Calculated properties

## La₂Ir₃Al₉(100) slab (Cmcm)
r²SCAN results
workfunction: 3.62 eV